First-principles data

Compound; System; Functional; Remark; Result
an O vacancy near the interface of amorphous La2O3 on amorphous SiO2; 6.1 Å into the amorphous La2O3 from interface 1, total charge +2, reaction: H in the O vacancy + H on a nearby anion → the vacancy + H2; r²SCAN; "one path at one site in one model; the end is hardly a minimum; not checked against measurements"; "energy of the transition state relative to the final state 0.01 eV; reaction energy 1.08 eV"
hydroxyl-terminated hexagonal La2O3(0001) with a surface OH density of 10.0 nm⁻²; "reaction O-AlEt2* + H2O → O-AlEt(OH)* + C2H6 (co-reactant's ligand exchange; following O-H* + AlEt3 → O-AlEt2* + C2H6; the grafted Al is bonded to one O and one OH of the surface), surface cell area 1.20 nm²"; r2SCAN+rVV10; "this method missed its lab check on barriers; a higher saddle may lie on the way; the barrier may be largely the molecule's release from another site; the saddle covers only a later part of the step; the saddle covers only part of the step"; reverse reaction barrier relative to the adsorbed product state 2.03 eV
(100)-oriented LiF surface; ligand transfer F* + Hacac → acac* + HF, which hands acac to a top Li atom (originally bonded to 5 F), surface unit cell of 1.18 nm²; ωB97M-V//r2SCAN+rVV10; "r2SCAN+rVV10 missed its lab check on barriers; a higher saddle may lie on the way; a lower path may exist; other bonds change too; the barrier may be largely the molecule's release from another site; the saddle may be that of another motion"; activation energy of the reverse reaction, measured from the adsorbed products 0.19 eV
amorphous Si3N4 with 4.3 NH2 and 4.3 NH per nm²; "etch step (*N)2SiF2 + HCl(g) → (*N)SiClF2 + *NH (HCl breaking the Si-N back bond; once the site has reacted with 1 HF), at the Si that starts bonded to F at 1.59, F at 1.60, N at 1.71 and N at 1.73 Å, whose 1.71 Å bond breaks, 1.16 nm² cell"; HSE06-D3(BJ)//r2SCAN+rVV10; "r2SCAN+rVV10 missed its lab check on barriers; a higher saddle may lie on the way; its edge-sharing tetrahedra may be unusually reactive; one patch of a glass that a learned potential made; one site of one small amorphous model; the saddle covers only a later part of the step; the saddle covers only part of the step; the saddle may be that of another motion; the surface is metastable, as it has a lower form"; backward activation energy E_a,b 0.88 eV
amorphous InGaZnO4 surface bearing 6.9 OH groups per nm²; reaction O-H* + Ta(NMe2)5 → O-Ta(NMe2)4* + HNMe2 (first ligand exchange), surface cell area 1.16 nm²; rev-vdW-DF2//r2SCAN+rVV10; "r2SCAN+rVV10 missed its lab check on barriers; a barrierless path may exist; crowded by its periodic images; one patch of a glass that a learned potential made; other bonds change too; the saddle may be that of another motion"; reverse reaction barrier relative to the adsorbed product state 1.34 eV
a-Si2N2O with coverages of 1.7 nm⁻² for NH2, 3.4 nm⁻² for OH and 3.4 nm⁻² for NH; "etch step (*O)SiF3 + HCl(g) → *OH + SiClF3(g) (HCl breaking the last Si-O back bond; once the site has reacted with 2 HF; the site also has a dative bond to *NH2), Si site (starting bonds F 1.64, F 1.64, F 1.67, N 1.75, O 1.77 Å) whose 1.77 Å bond is broken, cell area 1.18 nm²"; r2SCAN+rVV10; "this method missed its lab check on barriers; a higher saddle may lie on the way; its edge-sharing tetrahedra may be unusually reactive; one patch of a glass that a learned potential made; one site of one small amorphous model; the by-product is still bonded; the reference surface relaxed to a lower form; the surface is metastable, as it has a lower form"; activation energy of the reverse reaction starting from the adsorbed products 1.87 eV
H-terminated Ge(111) (one H per surface Ge atom); etch step (*Ge)3GeCl + Cl2(g) → (*Ge)2GeCl2 + *GeCl (Cl2 breaking the Ge-Ge back bond), 1.25 nm² supercell; HSE06-D3(BJ)//r2SCAN+rVV10 with a ωB97M-V cluster correction; "r2SCAN+rVV10 missed its lab check on barriers; a ligand bridges two atoms, which the equation doesn't show; a lower path may exist; other bonds change too"; backward activation energy E_a,b 1.58 eV
an As dangling bond (backed by two Ga and one In) near the interface of Al2O3 on In0.5Ga0.5As(110); 1.0 Å into the In0.5Ga0.5As from interface 1, the upper (110) face of In0.5Ga0.5As against Al2O3, total charge 0, reaction: among the atoms of As• + HF, a step that breaks As-H and forms As-H; HSE; "one path at one site in one model; a more direct path may be much lower; not checked against measurements"; energy of the transition state relative to the final state 2.23 eV
Si(100)-(2×1) surface with one NH2 and one H per dimer (all NH2 on the same side of the dimer row); etch step (*Si)2(*SiH)Si(NH2) + HCl(g) → (*Si)2(*SiH)SiCl + NH3(g) (HCl replacing NH2), 1.18 nm² supercell; HSE06-D3(BJ)//r2SCAN+rVV10 with a ωB97M-V cluster correction; "r2SCAN+rVV10 missed its lab check on barriers; a higher saddle may lie on the way; the saddle covers only a later part of the step; the saddle covers only part of the step"; activation energy of the reverse reaction starting from the adsorbed products 0.48 eV
threefold-coordinated Ge with a dangling bond, bonded to two Ge and one Si, near the interface of SiO2 on strain-relaxed Si0.25Ge0.75(001); 0.5 Å into the Si0.25Ge0.75 from interface 2, total charge 0, reaction: Ge• + H2O → Ge-OH + H; r2SCAN+rVV10; "one path at one site in one model; the released atom ends up bonded, not free; an end point may not be fully relaxed; more than one step, with one saddle converged; the path dips below its end; not checked against measurements"; energy of the transition state relative to the final state 0.26 eV
O vacancy near the interface of SiO2 on Si0.5Ge0.5(001) strained to Si; 0.9 Å into the Si0.5Ge0.5 from interface 1, total charge 0, reaction: Si-Si + HF → Si-F + H-Si; r2SCAN+rVV10; "one path at one site in one model; not checked against measurements"; energy of the transition state relative to the final state 2.40 eV
α-cristobalite SiO2(101) with 4.9 single silanols per nm²; "etch step (*CH2)2(*O)SiF + HF(g) + NH3(g) → (*CH2)(*O)SiF2 + *CH3 + NH3(g) (HF breaking the Si-C back bond, with NH3 as the proton's relay; CH2 in place of two of the site's O neighbours), 1.63 nm² cell"; HSE06-D3(BJ)//r2SCAN+rVV10; "r2SCAN+rVV10 missed its lab check on barriers; a higher saddle may lie on the way; the saddle covers only a later part of the step; the saddle covers only part of the step"; activation energy of the reverse reaction, measured from the adsorbed products 1.61 eV
hydroxylated monoclinic HfO2 (-111) with terminal and bridging OH densities of 2.3 and 2.3 nm⁻² respectively; "reaction O-SiH3* + H2O → O-SiH2(OH)* + H2 (co-reactant's ligand exchange; following O-H* + SiH3(NiPr2) → O-SiH3* + HNiPr2; the grafted Si is bonded to two O of the surface), 1.31 nm² surface cell"; RPBE//r2SCAN+rVV10; "r2SCAN+rVV10 missed its lab check on barriers; a higher saddle may lie on the way; a state may be no true minimum; the barrier may be largely the molecule's release from another site"; reverse barrier height measured from the adsorbed product state 1.61 eV
clean AlAs(110) surface; "reaction GaCl3(g) → GaCl2* + Cl* (dissociative adsorption; GaCl2 goes to the As atom and Cl to the Al atom) at two bonded surface atoms (bare Al and bare As), 1.36 nm² surface cell"; r2SCAN+rVV10; "this method missed its lab check on barriers; other bonds change too; the saddle may be that of another motion"; barrier ΔE‡ to the back reaction 0.24 eV
dangling orbital on indium coordinated by two P and one O in the vicinity of the interface that HfO2 forms with the In-terminated (001) surface of InP; 0.9 Å into the InP from interface 2, the lower cation-terminated (001) face of InP against HfO2, total charge +1, reaction: In-H → bare In + H in a nearby bond; r²SCAN; "one path at one site in one model; more than one step, with one saddle converged; the products have a lower arrangement; not checked against measurements"; energy of the transition state relative to the final state 0.39 eV
Si dangling bond with threefold C back-bonding near the nitrided SiO2/4H-SiC interfaces on the polar c-plane faces; 0.7 Å into the 4H-SiC from interface 1, the Si face, (0001), of 4H-SiC against nitrided SiO2, total charge 0, reaction: Si-H + HCl → Si-Cl + H2; RPBE; "one path at one site in one model; the products have a lower arrangement; not checked against measurements"; "energy of the transition state relative to the final state 1.09 eV; reaction energy -0.12 eV"